Formula	Symmetry	Case	Theory	Remark	Result
amorphous Ga-Zn-O with Ga:Zn = 1:5	-	Zn atom (neighbours O at 1.92, 1.97, 2.01 and 2.06 Å; nearest metal Zn at 2.76 Å; 4.6 Å from the defect) at an O vacancy (charge +1; the missing O was bonded to 1 Ga and 2 Zn; nearest metals Ga at 1.7 Å, Zn at 1.9 Å, Zn at 2.0 Å, Ga at 3.1 Å and Zn at 3.2 Å)	LAK on r2SCAN geometries	a learned potential made the glass; this form is never the stable one in HSE06	integrated s spin density within the atom's PAW sphere 0.002 electrons; l = 1 projected spin population in the atom's PAW augmentation sphere 0.003 electrons; nd↑ − nd↓ in the atom's PAW sphere 0.003 electrons
electron-induced dipolar dissociation of gaseous WOF4(AsH3) into O⁻ and WF4(AsH3)⁺	-	-	ωB97M-V//ωB97X-D3(BJ)	not checked against measurements	Eth (thermochemical, 0 K) 13.23 eV
gas-phase dissociative ionization e⁻ + PH(NHMe)2 → P(NHMe)2 + H⁺ + 2 e⁻	-	-	PBE0-D3(BJ)//ωB97X-D3(BJ)	not checked against measurements	Eth (thermochemical, 0 K) 16.79 eV
amorphous In-Ga-O with In:Ga = 1:1	-	O atom (bonded to 2 In and 1 Ga; 2.89 Å from the defect) at an O vacancy (charge 0; the missing O was bonded to 2 In and 1 Ga; nearest metals In at 1.8 Å, In at 2.3 Å, Ga at 3.0 Å, Ga at 3.1 Å and Ga at 3.3 Å)	HSE06 on r2SCAN geometries	such values missed their lab check; a learned potential made the glass	¹⁷O quadrupolar coupling constant C_Q 6.14 MHz
2×1-reconstructed Si(001), otherwise H-terminated	-	reaction Si2H6(g) → SiH3* + SiH3* (dissociative adsorption; SiH3 goes to the Si atom and SiH3 to the Ge atom) at the two atoms of one dimer (bare Si and bare Ge), surface cell area 2.36 nm²	RPBE//r2SCAN+rVV10	r2SCAN+rVV10 missed its lab check on barriers	activation barrier relative to the adsorbed state 0.82 eV; transition state energy with respect to the isolated reactants 1.07 eV; reverse reaction barrier 2.61 eV; maximum uphill energy along the reaction pathway, from any state to any later one 1.07 eV
the reaction CCHCHCHCHC* → CCHCHCCHC* + H* on Ru(0001)	-	-	r2SCAN+rVV10//rev-vdW-DF2	not checked against measurements	reaction energy at infinite separation of the adsorbed species -0.29 eV
gaseous RuI3	-	name: ruthenium triiodide	CCSD(T)//ωB97X-D3(BJ)	not checked against measurements; a ground state's spin is unsure	adiabatic ionisation energy 8.41 eV
gas-phase ion-pair formation e⁻ + SiMe3Cl → SiMe3⁺ + Cl⁻ + e⁻	-	-	CCSD(T)//ωB97X-D3(BJ)	not checked against measurements	Eth (thermochemical, 0 K) 7.77 eV
bare NiSi (010) substrate (Pnma axes, b < a, c)	-	C atom (bonded to H and 2 C, and to Ni of the surface; one of 2 alike) of intact adsorbed benzene, adsorbed at an areal density of 0.89/nm²	r2SCAN ΔSCF on r2SCAN+rVV10 geometries	not checked against measurements; the thin slab distorts; the surface is metastable, as it has a lower form	core-level C 1s binding-energy shift (relative to C bonded to H and 2 C in gaseous C6H6, after adding the adsorbate-free surface's work function) -1.12 eV; initial-state part of the C 1s shift (relative to C bonded to H and 2 C in gaseous C6H6, after adding the adsorbate-free surface's work function) 1.63 eV; final-state (screening) part of the C 1s shift (relative to C bonded to H and 2 C in gaseous C6H6, after adding the adsorbate-free surface's work function) -2.75 eV
the gas-phase ligand exchange CuCl + SiH3N(CH3)2 → Cu(N(CH3)2) + SiH3Cl	-	-	collision-limit rate theory on PW6B95-D3(BJ)//ωB97X-D3(BJ)	not checked against measurements; no saddle was found, and the real rate may be far lower; the pair may be trapped as a complex	upper bound on log10 k_HPL at 100 °C (k in cm³/molecule/s) -24.1; upper bound on log10 k_HPL at 200 °C (k in cm³/molecule/s) -20.9; upper bound on log10 k_HPL at 300 °C (k in cm³/molecule/s) -18.8; upper bound on log10 k_HPL at 400 °C (k in cm³/molecule/s) -17.4
Mo(110)-(2×1) with 0.5 ML of O in threefold hollow sites	-	surface Mo atom (bonded to O and 10 Mo, and to C of the adsorbate; 1.2 Å below the adsorbate-free surface's top heavy atom) beside intact adsorbed 3-hexyne, adsorbed at an areal density of 0.89/nm²	PBEsol ΔSCF on r2SCAN+rVV10 geometries	its lab check passed, but had no case like this; a bond of the surface opens	Mo 3d5/2 binding energy (referenced to the Fermi level, calibrated to one measured line) 227.91 eV; ΔBE(Mo 3d5/2) vs. the substrate peak 0.01 eV
Ti3SiC2	P63/mmc	Al on C's site	RPBE on r2SCAN geometries	not checked against measurements	solution energy of Al relative to bulk Al and diamond 5.38 eV
α-cristobalite SiO2(101) with 4.9 single silanols per nm²	-	band of the symmetric Si-Cl stretch of Cl bonded to Si (mixed with the motion of the slab's own bonds; skeletal bend at Si bonded to three Cl and O; one mode per cell) at the reacting site after the step O-H* + Si(nPr)Cl3 → O-SiCl3* + C3H8, 1.6 nm² cell	GGA-PBEsol	such values missed their lab check in r2SCAN+rVV10; the product may have lower forms; less sure, as it couples to atoms that were held	harmonic frequency ω 442 cm-1
water-solvated [WOCl(OH)2(H2O)2] complex	-	spin-1/2 octahedral complex	B3LYP-D4/C-PCM with 12 explicit outer waters	-	d_avg(W–Cl) 2.468 Å; average tungsten–oxo bond length 1.720 Å; average W–O distance to the hydroxo ligands 1.957 Å; mean W–O(water) bond distance 2.260 Å; number of hydrogen bonds donated to outer-sphere water molecules 5; number of solute–outer water hydrogen bonds with the solute as acceptor 3
gas-phase dissociative electron attachment e⁻ + InMe2Cl → InMe2⁻ + Cl	-	-	r2SCAN-D4//ωB97X-D3(BJ)	not checked against measurements	Eth (thermochemical, 0 K) 3.13 eV
the aqueous cleavage of the Si-H bond of Si(SiH3)2F-H (a cluster model of silicon) by OH⁻	-	3 further explicit waters, etchant at 1 mol/L, associative path	LC-ωPBE-D3(BJ)/SMD//B3LYP-D4	this method missed its lab check; the change with temperature is unreliable	log10 of the per-bond transition state theory rate in s⁻¹ at 80 °C in 1 M etchant 5.1
bare Si(001)-2×1 surface	-	reaction PH3(g) → PH2* + H* (dissociative adsorption; PH2 goes to the Si atom and H to the P atom) at the two atoms of one dimer (bare Si and bare P), surface cell area 2.36 nm²	HSE06-D3(BJ)//r2SCAN+rVV10	r2SCAN+rVV10 missed its lab check on barriers; a lower path may exist; its electronic state is in doubt	transition state energy with respect to the isolated reactants -0.14 eV; reverse reaction barrier 1.43 eV
low-density amorphous InGaZnO4 (4.75 g/cm³) containing one interstitial N2 molecule	-	EC − EF = 0 eV, reference: N2(g)	HSE	a learned potential made the glass; not checked against measurements; without dispersion	site-to-site standard deviation of the formation energy E_f in the 0 charge state (sites beside voids) 0.05 eV
gas-phase dissociative electron attachment e⁻ + AlMe(nPr) → Al(nPr) + CH3⁻	-	-	r2SCAN-D4//ωB97X-D3(BJ)	not checked against measurements	Eth (thermochemical, 0 K) 2.18 eV
2-cation-layer free-standing (001) slab of C2/m θ-Al2O3	-	hkl relative to a 11.8 Å × 2.9 Å × 5.6 Å cell, unpassivated	r2SCAN on r2SCAN+rVV10 geometries	not checked against measurements; the film left that phase as it relaxed, and what it became depends on the search	surface excess energy per unit area relative to the parent crystal, averaged over both sides 1.160 J/m^2; energy relative to the bulk α (corundum, R-3c) phase 673.1 meV per cation; abs. face-to-face vacuum-level offset 0.00 eV
an isolated pair of neutral Hg and Tl atoms	-	lowest electronic state found, head-on collision, by centre-of-mass energy	scalar-relativistic Hartree-Fock	not checked against measurements	classical turning point at 300 eV 1.073 Å; classical turning point at 1000 eV 0.810 Å; classical turning point at 3000 eV 0.606 Å
freestanding HfO2 membrane with (100) faces and 6 cation layers, derived from the polar oIII polymorph (Pca2_1)	-	polar c axis, 2 NH substituting for O per face in a 25 Å² surface cell	one-shot HSE06 on r2SCAN+rVV10 orbitals and geometries	not checked against measurements; sensitive to the arrangement of H; the k-mesh can miss a band edge	electron affinity from the bulk CBM, averaged over both surfaces 0.42 eV
beta-Si3N4	P63/m	Se on N's site, on the N site with 3 Si neighbours at a mean 1.74 Å, net spin 0 μB at charge -1 and 1 μB at charge -2, in a metastable form at charge -1	HISS	it has rearranged away from the named sites; one charge is never the lowest (negative U)	mass-weighted atomic displacement between the relaxed -1 and -2 charge states 4.31 amu^½ Å; largest atomic displacement between the -1 and -2 charge states 0.41 Å
bare Au(111) surface	-	ordered monolayer of the thiol C6HF5S (R-SH → RS* + ½ H2, R = pentafluorophenyl), 2.75 molecules/nm², 1 per cell	r2SCAN+rVV10 on rev-vdW-DF2 geometries	not checked against measurements; without the metal adatoms that real thiolates bind; without the herringbone reconstruction	SAM formation energy per molecule vs the unfunctionalized surface and gas-phase precursor (negative if exothermic) -0.96 eV